DFT results

H-terminated Si(100)-(2×1) (one H per dimer atom), one impact of a neutral 25 eV He atom, perpendicular incidence, target point 0.1 Å from the highest Si, line 0.58 Å from H lying 1.4 Å above the top and 0.10 Å from Si lying at the top, substrate at 0 K by r2SCAN+rVV10 on r2SCAN geometries (remark: not checked against measurements; a longer run might end differently; one trajectory, not a mean) → lasting energy change (of the relaxed slab and whatever left it, at rest, over the untouched slab and the free projectile) 3.50 eV
reconstructed amorphous SiO2 with F, one impact of a neutral 25 eV Kr atom, at normal incidence, lateral offsets 0.56 Å from F (1.4 Å down from the top) and 0.92 Å from Si (2.3 Å down from the top), surface at 0 K by PBEsol on r2SCAN geometries (remark: not checked against measurements; the slab is thin for this impact; one trajectory, not a mean; a learned potential made the glass) → lasting energy change (of the relaxed slab and whatever left it, at rest, over the untouched slab and the free projectile) 3.56 eV